HSE06 hybrid DFT run on (100) CdPb3S4 surface (Imm2), 8.1 Å film finished: calculated smallest direct gap = 2.310 eV
HSE06 hybrid DFT run on Ga5As4Sb (I-4m2), (100) surface, 4.1 Å film finished: mean distance to the nearest neighbour = 2.422 Å, distance between the film's outermost nuclei = 3.573 Å, shortest distance between two atoms = 2.393 Å
DFT (PBEsol) run on (110) Ca4InPd surface (C2/c), 14.5 Å film finished: surface energy = 0.66 J/m²
PET-OMat-S (machine-learned potential) run on LaPdZn2Si (Imm2) finished: bulk modulus = 88 GPa